Q: What does PBE give for double perovskite strontium magnesium tungstate (space group I4/m, No. 87) (-3% equibiaxial strain in (001))?
A: The strain-induced change in total energy is 17.51 meV atom⁻¹ and the mean in-plane stress σ_∥ (positive = tensile) is -7.386 GPa.